Simulation summary

Within rVV10, a neutral missing bromine atom in Al2S2ClBr (#8) (36-atom cell, from the pure elements) is found to have a ΔEf of 3.2 eV.